Within r2SCAN+rVV10, K3Pu3TeS8 (R-3m) is found to have an other spins edge below the valence band top of 1.28 eV and an other spins edge above the conduction band bottom of 0.15 eV.